DFT results

Calculations on the reaction O-H* + HfCpCl3 → O-HfCl3* + CpH (HfCpCl3 = trichloro(cyclopentadienyl)hafnium) on a-SiO2 (4.1 OH/nm²) (slab cell with a surface area of 1.45 nm²) with ωB97M-V//r2SCAN+rVV10 (remark: not checked against measurements; includes a surface proton's move; one patch of a glass that a learned potential made; the reference surface relaxed to a lower form; the slab has a lower form) yield a reaction energy (from the separated reactants to the adsorbed products) of -1.23 eV, a reaction energy (from the separated reactants to the separated products) of -0.45 eV and a desorption energy of the gaseous product of 0.78 eV.

Calculations on aqueous-phase Si–N bond scission by F⁻/NH4⁺ in the SiN_x model cluster Si(NHSiH3)2(OH)-NHSiH3 (3 extra explicit H2O, [preassociated etchant] = 1 M, associative mechanism) with ωB97M-V/SMD//B3LYP-D4 (remark: this method missed its lab check; the change with temperature is unreliable; a lower path may exist; ωB97M-V's Si-N barriers are far below those from measured etch rates) yield a Gibbs energy barrier at 80 °C (largest rise from the reactants or any minimum reached first) of 90.1 kJ/mol and a log10 of the Eyring rate per bond in s⁻¹ (80 °C, 1 mol/L of preassociated etchant) of -0.5.